Simulation summary

HSE06 hybrid DFT run on TaRu2Al5 (#139) finished: formation enthalpy = -0.55 eV per atom
HSE06+D3 run on sulfur (S) (#63), pressurized to 4.5 GPa finished: distance from S to its farthest first-shell neighbor = 1.854 angstrom, ΔV/V_0 = -21.82 %
r2SCAN meta-GGA run on Hg2GaBi5 (Cm) (remark: doubtful: it relaxed to a cell whose proportions differ from the given one's by over 8%) finished: formation enthalpy = 0.14 eV per atom
HSE06+D3 run on γ-indium monoselenide (#160), -1% uniaxial deformation along [1-100] finished: a-axis lattice constant = 4.001 angstrom, unit-cell parameter c = 25.74 angstrom, mass density = 5.375 g/cc, mean distance to the closest neighbouring atom = 2.633 angstrom, shortest Se–X distance (X in the first shell) = 2.632 angstrom, distance from Se to its farthest first-shell neighbor = 2.638 angstrom; vs experiment: unstrained InSe (rhombohedral, R3m): a = 4 Å (X-ray diffraction), density = 5.53 g/cm³